{"compound": "D019 WCo3", "method": "DFT-LDA", "remark": "doubtful: the smearing may have much effect on the result", "net magnetic moment [μB per atom]": 0.00}
{"compound": "ErCuO3", "space_group": "R-3c", "method": "M06-SX", "remark": "not the ground state", "net magnetic moment [μB per atom]": 0.61}
{"compound": "orthorhombic Co5Si6", "space_group": "Immm", "method": "PBEsol+SOC", "net magnetic moment [μB per atom]": 0.19}
{"compound": "monoclinic Ba4ZnCuF12", "space_group": "C2/m", "method": "HSE12s", "net magnetic moment [μB per atom]": 0.06}
{"compound": "MnAs2O6", "space_group": "P-31m", "method": "r²SCAN", "net magnetic moment [μB per atom]": 0.56}
{"compound": "BiVCl6", "space_group": "R-3", "method": "PBEsol+SOC", "net magnetic moment [μB per atom]": 0.25}
{"compound": "trigonal TlRhCrO6", "space_group": "P312", "method": "GGA-PBEsol", "net magnetic moment [μB per atom]": 0.00}
{"compound": "orthorhombic Zr3Co3Zn2Hg", "space_group": "Amm2", "system": "Pm order with 50% unlike pairs", "method": "HSE", "net magnetic moment [μB per atom]": 0.37}
{"compound": "tetragonal Cu2MnGeS4", "space_group": "I-42m", "system": "+2% biaxial strain in the (001) plane, other dimensions held", "method": "r²SCAN", "net magnetic moment [μB per atom]": 0.62}
{"compound": "Co4Al3Ge", "space_group": "Pmmm", "system": "-2% uniaxial strain along [001]", "method": "TASK", "net magnetic moment [μB per atom]": 0.21}
{"compound": "Nb2RuIrO8", "space_group": "Imm2", "system": "+0.5% biaxial strain in the (001) plane", "method": "r²SCAN+SOC", "net magnetic moment [μB per atom]": 0.08}
{"compound": "MnCo3Al2Ga2", "space_group": "P4/mmm", "system": "P4/mmm order with 17% unlike pairs", "method": "OFR2", "net magnetic moment [μB per atom]": 0.29}